Computed values

* gaseous BBr3(OMe2), name: tribromo(dimethyl ether)boron: ωB97M-V//ωB97X-D3(BJ) Br 4p character of the excess-electron orbital in the fragmented anion 99 %, rms radius of the added electron's orbital after fragmentation of the anion 2.3 angstrom